{"formula": "Ac₄N₂O₂BrCl", "sg": "C222", "xc": "r²SCANh", "remark": "doubtful: it includes the strain energy of another functional's geometry", "mixing energy relative to Ac₂NOBr and Ac₂NOCl in the I4̄m2 structure [meV atom⁻¹]": 1.276}